{"formula": "Ta3Pt", "sg": "Cmmm, No. 65", "case": "under an applied pressure of 8 GPa", "xc": "PBEsol+SOC", "cell volume per atom [Å3/atom]": 16.3}
{"formula": "C2H12B2N2", "sg": "P21/c", "xc": "BEEF-vdW", "calculated VBM–CBM gap [eV]": 6.14}